Simulation summary

We ran r2SCAN+rVV10 on C20H16CoN6O10 in P-1, no. 2 and found that its net spin moment is 0.06 μB/atom. When CaWO4·2H2O in C2/c is calculated with r2SCAN+rVV10 shifted to the HSE06 gap, the absorption threshold for vertical transitions at α = 1 μm⁻¹ is 6.83 eV, the calculated blueshift of the absorption onset from the bandgap is 0.08 eV, the absorption threshold for vertical transitions at α = 10 μm⁻¹ is 6.98 eV, the α at 589 nm (direct transitions only) is 0.00 per μm and the theoretical maximum power conversion efficiency of a 0.5 μm thick solar cell from direct absorption is 0.0 %. We ran DFT-r2SCAN on Rb2NaInO3 in Cmme, no. 67 and found that its c-axis hole mass m_h,c is 3.3 m0, its m*_h,b is 5.1 m0 and its m_h* (∥ a) is 6.2 m0. When CuRuF7 in Imma is calculated with DFT-HSE06, the calculated smallest valence-to-conduction band separation at the same k-point is 3.07 eV. When SrLaCoMnO6 in Cm, no. 8 is calculated with r2SCAN+U, the average volume per atom is 11.5 A^3/atom. When PtInGa4 in P2_1/m, no. 11 is calculated with DFT-r2SCAN, the reflectance at 450 nm is 73 %, the reflectance at 550 nm is 73 %, the reflectance at 633 nm is 74 % and the reflectance at 650 nm is 74 %. When KFeTc2O8 in C2/m is calculated with r2SCAN+U, the intraband plasma frequency is 1.20 eV, the root mean square (RMS) electron velocity on the Fermi surface is 1.77 ×10⁵ m/s, the ρ_0λ product is 62.3 ×10⁻¹⁶ Ω m², the smallest intraband plasma frequency is 0.40 eV, the largest principal plasma frequency is 1.55 eV and the best-axis ρλ is 36.4 ×10⁻¹⁶ Ω m². We ran DFT-r2SCAN on CaLa in P4/nmm and found that its shear modulus is 12.5 GPa, its elastic modulus is 31.1 GPa, its Poisson's ratio ν is 0.24, its crystallographic density D_x is 3.62 g/cm^3, its bulk modulus is 20.1 GPa and its universal elastic anisotropy (A_U) is 1.5.